Computed values

At the r²SCAN level, a Rh atom occupying a Ru lattice site in FeSi-type ruthenium monosilicide (1 in every 16 substituted) (remark: doubtful: the moment doesn't fit the electron count, so bands are partly filled on this k-mesh) shows a calculated ε(lowest unoccupied) − ε(highest occupied) of 0.000 eV. At the HSE06 level, a neutral P monovacancy (site 1 of 3) in In4NP3 [P3m1, no. 156] (calculated in a cell of 32 atoms) shows a calculated ε(lowest unoccupied) − ε(highest occupied) of 0.000 eV. At the PBE0 level, a S atom occupying a Cl lattice site in Cs2SeF4Cl2 [I4/m, no. 87] (1 in every 8 substituted) shows a calculated ε(lowest unoccupied) − ε(highest occupied) of 2.370 eV, a total magnetic moment per cell of 1 μ_B and a maximum local spin moment of 0.292 μ_B. At the PBE0 level, N substituting for O in BeO [Pm-3n] (1 in 24) shows a calculated ε(lowest unoccupied) − ε(highest occupied) of 3.658 eV, a total magnetic moment per cell of 1 μ_B and a maximum local spin moment of 0.504 μ_B. At the CAM-B3LYP level, a neutral Zn vacancy (site 4 of 4) in Mg4Zn4S7Se [Pm] (32-atom cell) shows a calculated ε(lowest unoccupied) − ε(highest occupied) of 3.589 eV, a total magnetic moment per cell of 2 μ_B and a maximum local spin moment of 0.524 μ_B. At the MS-B86bl level, an Ag atom occupying a Na lattice site (site 1 of 2) in sodium lithium thallium chloride Na2LiTlCl6 [R3, no. 146] (1 in every 6 substituted) shows a calculated ε(lowest unoccupied) − ε(highest occupied) of 1.736 eV. At the LDA level, a neutral Ga antisite on the As site (site 1 of 3) in Ga3As2Sb [P-4m2, no. 115] (calculated in a cell of 24 atoms) shows a calculated ε(lowest unoccupied) − ε(highest occupied) of 0.000 eV. According to HISS, Au substituting for Mg in MgAg2GeO4 [I-4] (1 in 4) has a calculated ε(lowest unoccupied) − ε(highest occupied) of 1.895 eV, a total magnetic moment per cell of 1 μ_B and a maximum local spin moment of 0.429 μ_B.